| compound | space group | case | theory | result |
|---|---|---|---|---|
| CaSiB | Immm | - | r2SCAN | volumetric mass density 2.71 g/cm³; cohesion energy 4.72 eV atom⁻¹; electronic density of states at the Fermi level N(E_F) 0.311 per eV per atom |
| Ba3PtN | Cmcm | - | r2SCAN | formation energy from the elements -0.61 eV atom⁻¹ |
| YNi3Be2 | Cmmm | - | r²SCAN+rVV10 | formation energy from the elements -0.36 eV atom⁻¹ |
| LuCdIn | P-62m | - | r2SCAN | formation energy from the elements -0.41 eV atom⁻¹ |
| K4OBr2 | I4/mmm | - | HSE06 | calculated E_g 2.19 eV |
| LaPd2SiP | I4mm | - | optB86b-vdW | volumetric mass density 7.66 g/cm³; formation energy with respect to competing phases 37 meV atom⁻¹; electronic density of states at the Fermi level N(E_F) 0.40 per eV per atom |
| α-BaCu2Se2 | - | - | r²SCAN+rVV10 | largest principal effective mass of holes 1.64 m_0; splitting between the top two valence bands at the VBM 0.24 eV; minimum energy separation to the next conduction band for states near the CBM 0.05 eV; closest approach in energy of the top valence band to the next lower band around the VBM 0.15 eV; abs(E_c↑ − E_c↓) 0.00 eV; magnitude of the exchange splitting of the valence band edge 0.00 eV |
| KSrGaH6 | F-43m | - | r²SCAN+rVV10 | atomic volume 12.1 A^3/atom |
| TlCdF3 | Pm-3m | - | r2SCAN | largest principal effective mass of holes 1.07 m_0; splitting between the top two valence bands at the VBM 0.00 eV; minimum energy separation to the next conduction band for states near the CBM 3.19 eV; closest approach in energy of the top valence band to the next lower band around the VBM 0.00 eV; mean effective mass m* of the heavier charge carrier 1.07 m_0; average effective mass m* of the heavier charge carrier relative to that of the lighter one 1.76 |
| Rh4As | Cmmm | - | r2SCAN | formation energy from the elements -0.12 eV atom⁻¹ |
| Li3Pt2 | R-3m | - | r2SCAN | ρ(300 K) for 8 nm × 8 nm wire from r2SCAN 7.8 micro-ohm cm |
| Y3Ru4Zn7 | Immm | - | r2SCAN | volumetric mass density 7.66 g/cm³; formation energy with respect to competing phases 75 meV atom⁻¹; cohesion energy 3.68 eV atom⁻¹; electronic density of states at the Fermi level N(E_F) 0.45 per eV per atom |
| Na2Ti2OTe2 | I4/mmm | - | r²SCAN+rVV10 | total magnetic moment per atom 0.00 μB per atom |
| K3BaMgSi | P4/nmm | wavelength: 633, thickness: 10 | PBEsol, from the optical spectrum | free-carrier plasma energy 2.95 eV |
| K2Nb2Si3O12 | P213 | - | PBEsol | ε_inf 3.66; frequency of the lowest Γ-point optical mode 35 cm-1; highest phonon frequency at Γ with the non-analytical term correction 1105 cm-1; spectral width with ε′ < 0 between 770 and 1250 cm⁻¹ 191 cm-1 |
| SrH | P4/nmm | - | vdW-DF3-opt2 | volumetric mass density 2.84 g/cm³; formation energy with respect to competing phases 37 meV atom⁻¹; electronic density of states at the Fermi level N(E_F) 0.51 per eV per atom |
| Li2MgIn3 | Pmma | - | r2SCAN | atomic volume 20.7 A^3/atom |
| Sc2Re2C3 | C2/m | - | r2SCAN | formation energy from the elements -0.50 eV atom⁻¹ |
| RuSi4 | R-3m | - | r2SCAN | total magnetic moment per atom 0.00 μB per atom |
| CuInGeO4 | R3m | - | r2SCAN | atomic volume 12.8 A^3/atom |
| Li2Mg2S3 | R-3m | - | r2SCAN | absorption length at 30.4 nm (TDDFT) 616.8 nm; absorption length at 58.4 nm (TDDFT) 26.5 nm; TDDFT reflectance at 30.4 nm 0.12 %; TDDFT reflectance at 58.4 nm 6.5 %; absorption length ratio L_abs(30.4 nm)/L_abs(58.4 nm) 23.3 |
| LiSbS2 | Cmc21 | - | r²SCAN, of the electrons alone, at long wavelengths | linear birefringence 0.720; optical index n 2.870 |
| SrIBrF | I4/mmm | - | r2SCAN | volumetric mass density 3.97 g/cm³; cohesion energy 3.78 eV atom⁻¹ |
| RuB | P-6m2 | - | r2SCAN | formation energy from the elements -0.36 eV atom⁻¹ |